Formula	Space group	Case	Method	Result
ordered Hf0.5Zr0.5V5	#12	biaxially strained by +1.6% in the (001) plane, cell otherwise fixed	r²SCAN	density of states within about 0.4 eV of the Fermi level 1.596 states/eV per atom; energy relative to the unstrained cell 7.674 meV/atom; mean in-plane stress, positive in tension 5.075 GPa
Y4Cu2LiAgC2	#139	-	DFT-LDA	density of states within about 0.4 eV of the Fermi level 0.758 states/eV per atom
Ti5VCN5	#156	-	GGA-PBEsol	density of states within about 0.4 eV of the Fermi level 0.430 states/eV per atom; shear modulus (Hill average) 202.9 GPa; Young's modulus (Hill average) 497.0 GPa; elastic constant C11 559.3 GPa; elastic constant C12 162.9 GPa; elastic constant C13 180.8 GPa
LaYSc2Au4Ga4	#12	-	r²SCAN	density of states within about 0.4 eV of the Fermi level 0.433 states/eV per atom
CoGaGe	#129	-	DFT-LDA	density of states within about 0.4 eV of the Fermi level 0.619 states/eV per atom; spin polarisation near the Fermi level 0.39 %; largest spin moment on one atom 0.164 μB
Sc2BiO2	#139	-	GGA-PBEsol	density of states within about 0.4 eV of the Fermi level 0.132 states/eV per atom
CoAl5	#140	-	WC	density of states within about 0.4 eV of the Fermi level 0.330 states/eV per atom
ordered SrPdAuSi0.5Ge1.5	#5	-	r²SCAN	density of states within about 0.4 eV of the Fermi level 0.420 states/eV per atom; highest zone-centre vibration of the computed cell 295.0 cm⁻¹; energy of mixing from SrPdAuSi2 and SrPdAuGe2 in the I-4m2 structure -3.608 meV/atom